Simulation summary

- zincblende Al0.67Sc0.33N with 8.33% of the cations replaced by Ti and 8.33% of the anions by C, stress-free, one quasi-random Al28Sc16Ti4C4N44 cell: PBEsol (remark: not checked against measurements) energy relative to the wurtzite phase 126.6 meV per formula unit
- N(ads) on Ru(0001) with an existing CH2CHCH2 coverage of 2.9 nm⁻², 1.02 nm² cell: rev-vdW-DF2 shortest bond from adsorbate N to surface Ru 1.92 Å
- a Ge vacancy near the interface of SiO2 on Si0.75Ge0.25(110) strained to Si, 2.8 Å into the Si0.75Ge0.25 from interface 1, at a site bonded to 4 Si: HSE06 (remark: one site in one model; the defect moves or rebonds away from this site; its rebonding leaves an atom further out short of a bond; not converged with the cell's size; this method missed its lab check) transition level above valence band of Si0.75Ge0.25 (-1/-3) 0.73 eV, transition level below conduction band of Si0.75Ge0.25 (-1/-3) 0.16 eV, transition level above valence band of amorphous SiO2 (-1/-3) 4.55 eV, transition level below conduction band of amorphous SiO2 (-1/-3) 2.92 eV
- amorphous GeO2, reaction Ge-O + HCl → Ge-Cl + H-O of one molecule with one Ge-O bond, at the bond with the lowest transition state found: rev-vdW-DF2 on r2SCAN+rVV10 geometries (remark: barely checked against measurements; a learned potential made the glass; probably about 0.2 eV too low, to judge by coupled cluster on molecules; a higher saddle may lie on the way) activation barrier (from the molecule's lowest state beside the bond) 0.44 eV
- gas-phase dissociative electron attachment e⁻ + AlMe2(OSiMe3) → AlMe(OSiMe3)⁻ + CH3: CCSD(T)//ωB97X-D3(BJ) (remark: not checked against measurements) thermochemical threshold energy at 0 K 2.29 eV
- Si(111)–SiO2 interface, Si atom (bonded to 4 Si at 2.31 to 2.35 Å; 4.0 Å from the defect's centre; 4.2 Å into the Si from the interface) at a Si vacancy (charge 0; 0.9 Å into the Si from the interface) in a stack: HSE06 ΔSCF (remark: atoms' shifts narrowly missed their lab check; one small model of the interface; the frozen core made Si's shifts 12% too large in test molecules) core-level Si 2p binding-energy shift (relative to the mean line inside the Si without the defect) -0.19 eV
- Sc impurity at the Σ9 (221)[1-10] symmetric tilt grain boundary in body-centered cubic Mo, one solute atom per 0.89 nm²: RPBE (remark: the same calculation in r2SCAN missed its lab check) segregation energy from a substitutional site in bulk Mo (negative if bound) (most stable site) -1.25 eV
- a single W adatom on Rh(111) with a quarter monolayer of C: PBEsol (remark: the adatom is metastable, as it's lower once it enters or rearranges the surface; the added element's arrangement is assumed) distance to the nearest C atom (at its lowest site) 1.96 Å, height above the clean surface's outermost atom (at its lowest site) 0.91 Å, Bader charge (at its lowest site) 1.14 e, magnitude of its Hirshfeld spin moment (at its lowest site) 0.00 μB
- β-Si3N4(0001) with surface densities of 6.0 nm⁻² for NH2 and 6.0 nm⁻² for NH, band of the antisymmetric N-H stretch of weakly hydrogen-bonded NH2 bonded to Hf and Si (the lower in wavenumber of 2 such; one mode per cell) at the reacting site after the step N-H* + N-Hf(NH2)3* → (N)2Hf(NH2)2* + NH3 (earlier: HfCl4 binds at N-H and loses Cl as HCl, then NH3 replaces the grafted group's Cl with NH2, releasing HCl (three times)), 1.5 nm² cell: r2SCAN+rVV10 (remark: the product may have lower forms) mean length of the stretching bonds 1.019 Å, Cartesian force constant between the bond's two atoms (along the bond) 39.3 eV/Å², hydrogen-bond length from H to N 2.25 Å
- an N vacancy near the interface of Si3N4 on the polar faces of Al0.25Ga0.75N, 3.9 Å into the Al0.25Ga0.75N from interface 1, the metal face, (0001), of Al0.25Ga0.75N against Si3N4, at a site bonded to 4 Ga: HSE06 (remark: one site in one model; this method missed its lab check) effective correlation energy U (charge +2) -0.10 eV, effective correlation energy U (charge +1) 2.43 eV, effective correlation energy U (charge 0) 0.26 eV
- otherwise adsorbate-free Ge(111)-2×2 with adatoms, reaction I* + H* → HI(g) (recombinative desorption) at an adatom and the nearest rest atom (Ge-I and Ge-H), 1.66 nm² cell: rev-vdW-DF2//r2SCAN+rVV10 (remark: not checked against measurements) reaction energy (to the separated products) 1.42 eV
- amorphous gallium zinc oxide with an atomic Ga:Zn ratio of 1:1, O atom (bonded to 3 Ga; 3.03 Å from the defect) at interstitial H (charge -1; as H on metal; nearest metals Zn at 1.7 Å, Zn at 1.8 Å, Ga at 3.0 Å, Ga at 3.1 Å and Ga at 3.1 Å): LAK on r2SCAN geometries (remark: such values missed their lab check; a learned potential made the glass; usually not the lowest form at this charge) quadrupole coupling C_Q of ¹⁷O 5.74 MHz
- monoclinic HfO2, lanthanum-silicon pair (La_Hf–Si_Hf), charge -1, atom: Si with 4 O at 1.63 to 1.70 Å, part of the defect: r2SCAN Bader charge of Si (ground state) 3.17 e
- GaF3(01-12) with one added GaF3 unit, ligand transfer F* + HCl → Cl* + HF, which hands Cl to the added Ga atom (originally bonded to 6 F), 2.01 nm² cell: ωB97M-V//r2SCAN+rVV10 (remark: not checked against measurements; a surface atom is also pulled from its site) reaction energy (from the separated reactants to the adsorbed products, before desorption) -1.28 eV
- amorphous indium zinc oxide with an atomic In:Zn ratio of 5:1, In atom (bonded to 5 O; 3.36 Å from the defect) at an O vacancy with one H 2.8 Å away (charge -1; as H on metal; the missing O was bonded to 3 In; the metals nearest to the vacant site are In at 1.5 Å, In at 1.9 Å, In at 2.3 Å, In at 2.8 Å and In at 3.4 Å): r2SCAN (remark: not checked against measurements; a learned potential made the glass; metals trap two of the electrons, and in HSE06 such forms are almost never as stable as charge +1; without the cell's charged background, about 0.2 eV higher per unit of positive charge; with the core hole its sign may differ) initial-state In 1s binding-energy shift (relative to its element's mean in the defect-free film) 0.29 eV, initial-state In 1s binding-energy shift (relative to the same atom without the defect) 0.21 eV
- monoclinic Ga2O3, calcium-iron pair (Ca_Ga–Fe_Ga), in its lowest form at each charge: HSE06 (remark: the supercell may bias an open shell's anisotropy; not checked against measurements) slope of the formation energy with tensile biaxial strain in the (001) plane (charge +1, Fermi level at the valence band top) -171 meV/%, slope of the formation energy with tensile strain under uniaxial stress along [100] (charge +1, Fermi level at the valence band top) -25 meV/%